clean Si(001)-2×1 with +1.5% in-plane biaxial strain, reaction BH3(g) → BH2* + H* (dissociative adsorption) at the two atoms of one dimer (bare Si and bare Si), in-plane supercell area 2.44 nm² | RPBE//r2SCAN+rVV10 (remark: not checked against measurements) | ΔE_ads before reaction (negative if bound) -1.69 eV | ΔE_rxn from the separated reactants to the product -1.65 eV
α-cristobalite SiO2(101) with 4.9 single Si-OH groups per nm², etch step (*O)3Si(OH) + HF(g) → (*O)2SiF(OH) + *OH (HF breaking the Si-O back bond), 1.63 nm² slab cell | ωB97M-V//r2SCAN+rVV10 (remark: not checked against measurements) | adsorption energy of the reactant in the initial state, negative when bound -0.63 eV | ΔE from the separated reactants to the product 0.15 eV | reaction energy relative to the separated reactants, at the most favorable site found -0.41 eV